Calculated properties

| Formula | Functional | Remark | ΔH_rxn at 298 K [kJ mol⁻¹] |
|---|---|---|---|
| gas-phase protolytic ligand exchange between WF6 and CH3C(O)OH forming W(CH3C(O)O)F5 and HF | CCSD(T)//ωB97X-D3(BJ) | the same calculation in ωB97M-V missed its lab check on transition metals' reaction enthalpies | 29.3 |
| the gas-phase oxidative addition Rh(CH2CHCH2)(CO) + H2S → RhH(CH2CHCH2)(SH)(CO) | PBE0-D3(BJ)//ωB97X-D3(BJ) | the same calculation in ωB97M-V missed its lab check on transition metals' reaction enthalpies | -95.9 |